With r2SCAN, we obtain for a (101)-oriented surface of MoCo (P4/mmm) (12.8 Å thick film) a work function of 5.08 eV. With PBE, we obtain for Pb6SSe2Te3 (C2/m) a calculated band gap of 0.49 eV. Calculations on a neutral copper monovacancy (VCu) in stannite-type Cu2HgSnSe4 (32-atom supercell, elemental reference states) with PBE yield a defect formation energy of 0.46 eV. With PBE, we obtain for the (010) surface of PdNiSi2 (P21/m) (6.8 Å film) a density of states within about 0.2 eV of the Fermi level of 0.401 states/eV per atom.